Calculated properties

We ran r²SCAN on Al5 Cu4 Ru1 [P4/mmm, No. 123] and found that its bulk elastic modulus is 149 GPa.

When La3 Sn2 Tl4 [C2/m, No. 12] is calculated with PET-OMat-S (machine-learned potential), the average volume per atom is 31.2 Å³/atom.

We ran v2-sregTM on Ba2 In7 Sn1 [P-4m2, No. 115] (-1.5% uniaxial strain parallel to [110]) (remark: doubtful) and found that its electronic DOS in a window of about ±0.2 eV centered on the Fermi energy is 0.287 states/eV per atom.

When LaMnAl6 [P4/mmm] (spins alternating (001) planes) is calculated with PBEsol+SOC, the electronic DOS in a window of about ±0.4 eV centered on the Fermi energy is 0.510 states/eV per atom, the highest spin moment of any atom is 2.484 μ_B and the largest absolute orbital contribution to an atom's magnetic moment is 0.023 μ_B.

When Bi2 S3 Te3 Y2 [Pm, No. 6] is calculated with HSE06+D3, the average Y-site bond length (first coordination sphere) is 2.841 Å.

When Fe1 Ni4 Pd2 Pt1 [Pmmm, No. 47] is calculated with PET-OMat-S (machine-learned potential), the bulk elastic modulus is 172 GPa.

When La1 N2 Zr1 [R-3m, No. 166] (+2.25% biaxial strain in (0001), no Poisson relaxation) is calculated with WC, the calculated band gap is 0.00 eV.

We ran HSE on Co4 Ga5 Rh1 [P4/mmm, No. 123] (-0.5% uniaxial strain parallel to [001]) and found that its electronic DOS in a window of about ±0.2 eV centered on the Fermi energy is 0.315 states/eV per atom, its spin polarisation near the Fermi level is -18.21 % and its highest spin moment of any atom is 1.190 μ_B.

We ran r²SCAN on N3 Ta1 V2 [R32, No. 155] and found that its a-axis length is 4.873 Å, its lattice constant c is 8.169 Å, its density ρ is 9.633 g/cm³ and its mean distance to the closest neighbouring atom is 2.100 Å.

We ran GGA-PBEsol on O9 Sr1 Ta7 [P4/mmm, No. 123] and found that its lowest ω_opt(Γ) (< 0 if imaginary) is 36.32 1/cm.

We ran HSE on Cd6 Hg2 S7 Se1 [P3m1, No. 156] and found that its calculated band gap is 1.29 eV.

When Ag2 Al1 Au1 Sc4 [R-3m, No. 166] is calculated with HSE, the bulk elastic modulus is 91 GPa.

When Al3 Ga2 Li3 Pd1 [P-62m, No. 189] is calculated with r²SCAN, the Voigt–Reuss–Hill shear modulus is 38.43 GPa, the Hill-averaged Young's modulus is 97.74 GPa, the elastic stiffness c11 is 148.3 GPa, the elastic stiffness c12 is 38.38 GPa, the elastic stiffness c13 is 38.78 GPa and the elastic stiffness c33 is 116.9 GPa.

When Ge7 Si1 [P-4m2, No. 115] (+3% uniaxial strain parallel to [001]) is calculated with Tersoff (force field), the average volume per atom is 22.6 Å³/atom.

When La1 Mn1 P2 Ru1 [I-4m2, No. 119] is calculated with PBEsol+DMFT, the largest screened d-shell local moment in the paramagnetic phase is 0.537 μ_B, the largest instantaneous d-shell moment m_inst is 1.997 μ_B and the quasi-particle mass in units of the bare band mass is 1.345.

We ran r²SCAN on Au2 Mg1 S2 Se2 Si1 [C2, No. 5] and found that its θD from the mean sound velocity is 164.1 K.

We ran vdW-DF3-opt1 on S2 Se4 Sn2 Ta1 [Cm, No. 8] and found that its E_f is -0.56 eV per atom.

We ran HSE on Au1 Br2 I3 K2 [P-1, No. 2] and found that its calculated band gap is 0.70 eV.

We ran DFT-LDA on Sb2 Se6 Sn3 [P-31m, No. 162] (+1.5% [11-20]/[0001] shear strain) and found that its electronic DOS in a window of about ±0.4 eV centered on the Fermi energy is 0.147 states/eV per atom.

We ran r²SCAN+rVV10 on Pd2 S3 [R-3m, No. 166] and found that its bulk elastic modulus is 79 GPa.

When La1 O1 Sc1 [P4/nmm, No. 129] (using the LaAlO cell parameters) is calculated with MACE-MPA-0 (machine-learned potential), the bulk elastic modulus is 43 GPa.

We ran r²SCAN+D3(BJ) on S1 Se3 Ta1 W1 [P-3m1, No. 164] (under an applied pressure of 6 GPa) and found that its volumetric strain is -8.794 %.

We ran HSE on Mg6SSeTe4 [P3m1] and found that its calculated lowest direct band-gap energy E_dir is 2.668 eV.

We ran GGA-PBEsol on Si7Ge2Sn5 [R3m] (-1.6% biaxial strain in the (10-10) plane) and found that its total energy per atom referenced to zero strain is 5.655 meV/atom and its average in-plane normal stress (+ tensile, − compressive) is -2.174 GPa.